r²SCAN, with independent particles predicts that orthorhombic CuHg₂Se₃ (Imm2, no. 44) has a thin-film extinction coefficient (k) at λ = 193 nm of 1.45 and an index of refraction of the film at 193 nm of 2.03.
strained cells' stresses (r²SCAN+rVV10) predicts that ScSb3Te6 (R-3m) (temperature: 900, carriers: electrons, doping: 19) has an input longitudinal modulus for the AMSET calculation of 55 GPa.
r²SCAN+rVV10 gives orthorhombic Ti₃Mn (Immm, no. 71) an enthalpy of formation of -0.07 eV atom⁻¹.
r2SCAN predicts that CuZn2GaSe4 (I-4) has a density of 5.41 g cm⁻³ and a cohesive energy per atom of 3.18 eV atom⁻¹.